{"formula": "RuPd₇", "sg": "No. 225", "xc": "r2SCAN", "unit-cell parameter a [Å]": 7.777}
{"formula": "Cs₂LiMnH₆", "sg": "No. 164", "xc": "r2SCAN", "unit-cell parameter a [Å]": 6.206, "c-axis length [Å]": 4.890}
{"formula": "Cs3Bi2Cl9", "sg": "P321", "case": "Pb substituting for Bi, 1 in 4", "xc": "PBEsol", "unit-cell parameter a [Å]": 7.581, "c-axis length [Å]": 9.388, "average distance from the dopant site to its 6 nearest neighbors [Å]": 2.699, "atomic volume change ΔΩ/Ω0 [%]": -1.190}
{"formula": "AgGa6Sn", "sg": "P4/mmm", "xc": "r2SCAN", "unit-cell parameter a [Å]": 4.342, "c-axis length [Å]": 8.084}
{"formula": "Pt3Ni4", "sg": "R3m", "case": "Pd substituting for Ni (site 2 of 4), 6.25% Pd", "xc": "PBEsol", "unit-cell parameter a [Å]": 2.660, "c-axis length [Å]": 44.10, "average distance from the dopant site to its 12 nearest neighbors [Å]": 2.634, "atomic volume change ΔΩ/Ω0 [%]": 1.021}
{"formula": "YHf₃N₄", "sg": "No. 194", "xc": "r2SCAN", "unit-cell parameter a [Å]": 3.235, "c-axis length [Å]": 21.44}
{"formula": "Pt₄PdCu₇", "sg": "No. 164", "case": "manganese on the copper site (MnCu) (site 1 of 4), with 14.3% manganese", "xc": "r2SCAN", "unit-cell parameter a [Å]": 2.722, "c-axis length [Å]": 25.28, "average distance from the dopant site to its 12 nearest neighbors [Å]": 2.705, "atomic volume change ΔΩ/Ω0 [%]": 1.873}
{"formula": "Ga₂AlP₂As", "sg": "No. 25", "case": "germanium on the aluminum site (GeAl) (next to 2 As and 2 P), site fraction 1/4", "xc": "r2SCAN", "unit-cell parameter a [Å]": 3.930, "cell parameter along the b axis [Å]": 3.906, "c-axis length [Å]": 16.57, "average distance from the dopant site to its 4 nearest neighbors [Å]": 2.445, "atomic volume change ΔΩ/Ω0 [%]": 0.268}
{"formula": "Sc₄AuAg₂In", "sg": "No. 166", "xc": "r2SCAN", "unit-cell parameter a [Å]": 4.871, "c-axis length [Å]": 23.79}
{"formula": "rock-salt ZrC", "lab value": "a = 4.685 Å", "xc": "r2SCAN", "unit-cell parameter a [Å]": 4.712}
{"formula": "Ta₄IrCo", "sg": "No. 124", "xc": "r2SCAN", "unit-cell parameter a [Å]": 6.189, "c-axis length [Å]": 5.121, "theoretical density [g/cm³]": 16.51, "average distance from each atom to its closest neighbor [Å]": 2.584, "minimum atomic pair distance r_min [Å]": 2.560}
{"formula": "CuGa₃As₂Se₂", "sg": "No. 115", "case": "bismuth on the arsenic site (BiAs), site fraction 1/8", "xc": "r2SCAN", "unit-cell parameter a [Å]": 4.017, "c-axis length [Å]": 11.31, "average distance from the dopant site to its 4 nearest neighbors [Å]": 2.630, "atomic volume change ΔΩ/Ω0 [%]": 2.294}
{"formula": "Ir₃Si", "sg": "No. 140", "case": "lithium on the silicon site (LiSi), site fraction 1/8", "xc": "r2SCAN", "unit-cell parameter a [Å]": 5.226, "c-axis length [Å]": 8.002, "average distance from the dopant site to its 8 nearest neighbors [Å]": 2.546, "atomic volume change ΔΩ/Ω0 [%]": -0.382}
{"formula": "RuAgSn₄", "sg": "No. 69", "xc": "r2SCAN", "unit-cell parameter a [Å]": 9.462, "cell parameter along the b axis [Å]": 9.462, "c-axis length [Å]": 11.47}
{"formula": "Co₃CuS₈", "sg": "No. 148", "case": "aluminum on the cobalt site (AlCo), site fraction 1/6", "xc": "PBEsol", "unit-cell parameter a [Å]": 7.831, "c-axis length [Å]": 9.550, "average distance from the dopant site to its 6 nearest neighbors [Å]": 2.392, "atomic volume change ΔΩ/Ω0 [%]": 3.581}
{"formula": "K3InP2", "sg": "C2/c", "case": "Te substituting for P, 1 in 8", "xc": "r2SCAN", "unit-cell parameter a [Å]": 10.41, "cell parameter along the b axis [Å]": 14.75, "c-axis length [Å]": 6.913, "average distance from the dopant site to its 2 nearest neighbors [Å]": 3.160, "atomic volume change ΔΩ/Ω0 [%]": 4.962}
{"formula": "ordered Hf₀.₅Ti₁.₅CAs", "sg": "No. 156", "case": "scandium on the titanium site (ScTi) (site 1 of 3), site fraction 1/12", "xc": "r2SCAN", "unit-cell parameter a [Å]": 3.290, "c-axis length [Å]": 12.03, "average distance from the dopant site to its 3 nearest neighbors [Å]": 2.306, "atomic volume change ΔΩ/Ω0 [%]": 1.199}
{"formula": "Ba4Ti3O10", "sg": "Fmm2", "case": "S substituting for O (site 2 of 4), 1 in 20", "xc": "r2SCAN", "unit-cell parameter a [Å]": 5.644, "cell parameter along the b axis [Å]": 33.16, "c-axis length [Å]": 5.651, "mean distance between the dopant and the closest atom [Å]": 3.088, "atomic volume change ΔΩ/Ω0 [%]": 11.15}
{"formula": "PbTe2", "sg": "Pnnm", "xc": "PBEsol", "unit-cell parameter a [Å]": 6.136, "cell parameter along the b axis [Å]": 7.837, "c-axis length [Å]": 4.726, "theoretical density [g/cm³]": 6.757, "average distance from each atom to its closest neighbor [Å]": 2.905, "minimum atomic pair distance r_min [Å]": 2.754}
{"formula": "NbRu₅", "sg": "No. 65", "xc": "r2SCAN", "unit-cell parameter a [Å]": 3.833, "cell parameter along the b axis [Å]": 11.75, "c-axis length [Å]": 3.811, "theoretical density [g/cm³]": 11.57, "average distance from each atom to its closest neighbor [Å]": 2.644, "minimum atomic pair distance r_min [Å]": 2.613}
{"formula": "Sc₃SiC", "sg": "No. 221", "case": "lead on the silicon site (PbSi), site fraction 1/8", "xc": "r2SCAN", "unit-cell parameter a [Å]": 4.434, "average distance from the dopant site to its 12 nearest neighbors [Å]": 3.207, "atomic volume change ΔΩ/Ω0 [%]": 1.025}
{"formula": "ScPtAg", "sg": "No. 11", "xc": "r2SCAN", "unit-cell parameter a [Å]": 4.520, "cell parameter along the b axis [Å]": 5.460, "c-axis length [Å]": 4.915, "theoretical density [g/cm³]": 10.73, "average distance from each atom to its closest neighbor [Å]": 2.744, "average nearest-neighbor distance around Sc (CN = 11) [Å]": 2.945}
{"formula": "IrRh₇", "sg": "No. 225", "case": "nickel on the iridium site (NiIr), site fraction 1/4", "xc": "PBEsol", "unit-cell parameter a [Å]": 7.553, "average distance from the dopant site to its 12 nearest neighbors [Å]": 2.663, "atomic volume change ΔΩ/Ω0 [%]": -0.736}
{"formula": "ordered Li₂Te₀.₂₅S₀.₇₅", "sg": "No. 221", "case": "bromine on the tellurium site (BrTe), site fraction 1/4", "xc": "r2SCAN", "unit-cell parameter a [Å]": 5.872, "average distance from the dopant site to its 8 nearest neighbors [Å]": 2.727, "atomic volume change ΔΩ/Ω0 [%]": -1.290}